r2SCAN meta-GGA gives Mn2Al3Si (space group No. 5) a G-modulus of 72 GPa and a Young's modulus of 178 GPa.

DD-r2SCANH gives monoclinic Dy2O3 (space group No. 12) (remark: 4f levels left out) a DD-r²SCANH direct–fundamental gap difference Eg,dir − Eg of 0.19 eV.

r2SCAN+rVV10 predicts that NbVO2F6 (space group Cm) has an E_form of -3.05 eV per atom.

HSE06 hybrid DFT gives Ti16Ge8O47Te (space group No. 1) a calculated bandgap of 3.27 eV.

r2SCAN meta-GGA predicts that the (12-32) surface of Zr2IrAl3 (space group R-3m) has a surface formation energy of 2.06 J/m^2.

r2SCAN meta-GGA predicts that CuIr18O40 (space group No. 25) has a volume of 10.8 Å³/atom.

r2SCAN meta-GGA gives a neutral oxygen monovacancy in Ag3In4O8 (space group No. 166) (O-rich) a formation energy E_f of 0.22 eV.

r2SCAN meta-GGA gives a neutral oxygen monovacancy in Ba2YCu3O7 (space group No. 47) (O-rich) a formation energy E_f of 1.23 eV.

r2SCAN+rVV10 predicts that Sc2CuSi (space group P21/m) has an E_form of -0.58 eV per atom.

r2SCAN meta-GGA predicts that RbBa2Sr2Ca2H5S4 (space group No. 139) has a volume of 23.3 Å³/atom.

DFT (PBEsol) predicts that LuCoAl (space group No. 62) has a magnetic moment per atom of 0.00 Bohr magnetons per atom.

r2SCAN+rVV10 predicts that ordered WTe0.5S1.5 (space group No. 194) has a volume of 20.1 Å³/atom.